{"formula": "monoclinic HfO2, space group P21/c, doped with lead (3.12% of cation sites) and containing 1.56% compensating oxygen vacancies", "case": "0 GPa, Hf31PbO63 quasirandom supercell, single configuration", "xc": "r2SCAN+rVV10", "remark": "not checked against measurements", "mean optical permittivity": 4.67}
{"formula": "bare GaN(10-10) with an in-plane strain of −3.0%", "case": "reaction Ga(CH3)3(g) → Ga(CH3)2* + CH3* (dissociative adsorption; Ga(CH3)2 goes to the N atom and CH3 to the Ga atom) at two bonded surface atoms (bare Ga and bare N), surface cell area 1.24 nm²", "xc": "RPBE//r2SCAN+rVV10", "remark": "not checked against measurements", "adsorption energy before reaction (negative if bound) [eV]": -0.24, "reaction energy (from the separated reactants to the product) [eV]": -1.22}
{"formula": "amorphous HfO2 surface with OH at an areal density of 6.7 nm⁻²", "case": "C atom (bonded to H and 3 F) of intact adsorbed CHF3, surface coverage 0.84 nm⁻²", "xc": "HSE06 ΔSCF on r2SCAN+rVV10 geometries", "remark": "not checked against measurements; one small patch, and a learned potential made the glass", "core-level C 1s binding-energy shift (relative to C bonded to H and 3 F in gaseous CHF3) [eV]": -1.70}
{"formula": "amorphous Ga-Zn mixed oxide with a molar Ga-to-Zn ratio of 1:2", "case": "O atom (of a hydroxyl; neighbours Ga at 1.89 Å (which has 4 O), Ga at 2.05 Å (5 O); H at 1.008 Å; 1.01 Å from the defect) at interstitial H (charge -1; as a hydroxyl; nearest metals Ga at 2.3 Å, Ga at 2.5 Å, Ga at 2.6 Å, Zn at 3.1 Å and Zn at 3.1 Å)", "xc": "HSE06 ΔSCF on r2SCAN geometries", "remark": "a learned potential made the glass; metals trap two of the electrons, and in HSE06 such forms are almost never as stable as charge +1; without the cell's charged background, about 0.2 eV higher per unit of positive charge", "core-level O 1s binding-energy shift (relative to its element's mean in the defect-free film) [eV]": 1.32}
{"formula": "gas-phase dissociation Ta(NtBu)(OH) → Ta(NtBu) + OH", "xc": "PBE0-D3(BJ)//ωB97X-D3(BJ)", "remark": "not checked against measurements", "bond dissociation energy at 0 K [eV]": 5.10}
{"formula": "lanthanum substituted on the hafnium site at the 180° domain wall on (010) in ferroelectric Pca2_1 Hf0.5Zr0.5O2", "case": "wall: locally Pbca with tetragonal pattern reversed and polar layers in register, cation order: alternating planes along c, charge: -1, defect position: (0, 0, 0) in nonpolar parent cell, wall area per defect: 53 Å², wall motion: O crosses cation plane", "xc": "PBEsol on r2SCAN+rVV10 geometries", "remark": "not checked against measurements", "barrier for the same area of wall without the defect [eV]": 0.729}
{"formula": "Ru-site Mo in amorphous Ru37Ta37N26", "case": "mean of the per-site values", "xc": "DFT (r2SCAN)", "remark": "a learned potential made the glass", "Bader charge of Mo [e]": 0.38, "Bader volume of Mo [Å³]": 15.2, "magnetic moment of Mo [μB]": 0.0, "distance from Mo to its nearest atom [Å]": 2.27}
{"formula": "clean Rh(111) surface", "case": "Ta atom (bonded to 5 N, and to 2 Rh of the surface) of intact adsorbed Ta(NMe2)5, surface coverage 1.01 nm⁻²", "xc": "RPBE ΔSCF on r2SCAN+rVV10 geometries", "remark": "its lab check passed, but had no case like this; its calibration, in a metal, may not carry over; at best metastable, as a reacted form is lower; less sure for a transition metal in a compound", "core-level Ta 4f7/2 binding energy (from the Fermi level, calibrated to one measured line) [eV]": 24.16}
{"formula": "Al2O3 (aluminum oxide)", "sg": "No. 167", "case": "corundum structure, uniaxial tension along [10-10], all other stress components relaxed", "xc": "DFT (r2SCAN)", "transverse strain (perpendicular to the load and to [-12-10], at 1% tensile strain) [%]": -0.2, "transverse strain (perpendicular to the load and to [-12-10], at 2.5% tensile strain) [%]": -0.4, "transverse strain (perpendicular to the load and to [-12-10], at 5% tensile strain) [%]": -0.7, "transverse strain (perpendicular to the load and to [-12-10], at 7.5% tensile strain) [%]": -0.8, "transverse strain (perpendicular to the load and to [-12-10], at 8.8% tensile strain) [%]": -0.8, "transverse strain (perpendicular to the load and to [-12-10], at 10% tensile strain) [%]": -0.8}
{"formula": "InGaZnO4 with an amorphous structure", "case": "O atom (bonded to 1 In, 1 Ga and 1 Zn; 3.24 Å from the defect) at an O vacancy (charge +2; the missing O was bonded to 1 In and 2 Zn; nearest metals In at 2.2 Å, Zn at 2.4 Å, Zn at 2.5 Å, Ga at 2.7 Å and Ga at 2.8 Å)", "xc": "DFT (r2SCAN)", "remark": "not checked against measurements; a learned potential made the glass; without the cell's charged background, about 0.2 eV higher per unit of positive charge; with the core hole its sign may differ", "initial-state O 1s binding-energy shift (relative to its element's mean in the defect-free film) [eV]": -0.08, "initial-state O 1s binding-energy shift (relative to the same atom without the defect) [eV]": -0.11}
{"formula": "SiHCH2CHCH2* dissociation into CH2CHCH2* and SiH* on the Co/Si-terminated CoSi(100) surface", "xc": "rev-vdW-DF2", "remark": "this method missed its lab check", "activation barrier from the adsorbed reactant [eV]": 1.02}
{"formula": "surface reaction AlClF_ads → AlF_ads + Cl_ads on NiAl(110), Al/Ni termination", "xc": "r2SCAN+rVV10//rev-vdW-DF2", "remark": "the same calculation in rev-vdW-DF2 missed its lab check; the saddle has no imaginary mode on a rigid slab", "activation barrier from the adsorbed reactant [eV]": 0.61}